First-principles data

YSc2Ag3 in P4/mmm by r2SCAN → DOS(EF) 0.67 per eV per atom
Cs8O3Br2 in C2/m by r2SCAN+rVV10 → EFG Vzz (Br) 0.97 ×10²¹ V/m², ηQ(Br) 0.09, size of the Br NMR quadrupolar coupling CQ 7.25 MHz, highest nuclear quadrupole resonance frequency of bromine 3.63 MHz
AlGa2Cu in P2_1/m by r2SCAN → absorption cross section per unit volume of a small sphere in water from 400 to 700 nm 6.6 μm²/μm³, absorption cross section per unit volume of a small sphere in water from 700 to 1350 nm 2.6 μm²/μm³
AuAg4O4 in I4/m by r2SCAN → 4d-projected electron count per Ag site in the occupied bands 9.7, occupied Ag 4d band centre relative to EF -3.06 eV, 5d-projected electron count per Au site in the occupied bands 8.8, occupied Au 5d band centre relative to EF -5.16 eV, 2p-projected electron count per O site in the occupied bands 5.0, occupied O 2p band centre relative to EF -3.67 eV
MgPdPt3 in P21/m by r2SCAN → hyperbolic window width 0.00 eV, mean interband ε″ (800–2500 nm) 51
C12H16N2O5S in P-1 by r2SCAN+rVV10 → EFG Vzz (S) 2.29 ×10²¹ V/m², ηQ(S) 0.24, size of the S NMR quadrupolar coupling CQ 3.84 MHz, highest nuclear quadrupole resonance frequency of sulfur 1.94 MHz
SnZrMg in Pnma by r2SCAN → DOS(EF) 0.38 per eV per atom
AlMg16La2 in R3m by r2SCAN → bulk modulus B 41 GPa
VRa2Si2O8 in P4bm by r2SCAN+U → EFG Vzz (Ra) -31.7 ×10²¹ V/m², ηQ(Ra) 0.09, EFG Vzz (V) 10.4 ×10²¹ V/m², ηQ(V) 0.00, size of the V NMR quadrupolar coupling CQ 13.1 MHz, highest nuclear quadrupole resonance frequency of vanadium 2.81 MHz
B2 ZnPd by r2SCAN → Bader volume averaged over Pd sites 16.7 Å3, Bader volume averaged over Zn sites 11.2 Å3
Sn2Mn3Ge in P6/mmm by r2SCAN → μ_0M_s 0.81 T, electron spin polarisation at εF -26 %
ZrMg6Ca in P4/mmm by r2SCAN → Ca 3d PDOS at EF (states/eV/Ca atom) 0.79, Zr 4d PDOS at EF (states/eV/Zr atom) 1.28